Computed values

compound	method	remark	result
P4_2/mnm SnO2(110)/F-43m BAs(110) junction	r²SCAN+rVV10	-	work of separation 1.27 J/m²; shortest distance across 1.39 Å; interface dipole 0.94 eV
P6_3mc CdSe(10-10)/P2/c MgWO4(11-1) junction	r²SCAN+rVV10	-	work of separation 0.41 J/m²; shortest distance across 2.33 Å; interface dipole 0.05 eV
R3m NiS(02-21) on Fd-3m Ge(110)	r²SCAN+rVV10	this method failed a lab check: work of separation	work of separation 1.86 J/m²
F-43m CdTe(110) on Pnma CaTiO3(001)	r²SCAN+rVV10	-	work of separation 0.38 J/m²; shortest distance across 2.25 Å; interface dipole 0.70 eV
P6_3/mmc Pt2B(0001)/P6_3/mmc Zr(0001) junction	r²SCAN+rVV10	-	work of separation 4.67 J/m²; shortest distance across 2.62 Å; contact potential 1.04 eV
P2_1 HfZrO4(10-2) [ferroelectric hafnia (210)]/C2/c Ta2O5(100) junction	r²SCAN+rVV10	-	work of separation 2.10 J/m²; shortest distance across 1.99 Å; interface dipole -1.72 eV
Cmcm BaPd(010)/Fm-3m TaN(100) junction	r²SCAN+rVV10	-	work of separation 0.86 J/m²; shortest distance across 2.83 Å; contact potential -0.94 eV
P6_3/mmc Ti2AlC(0001)/R-3c InF3(0001) junction	r²SCAN+rVV10	this method failed a lab check: work of separation	work of separation 5.53 J/m²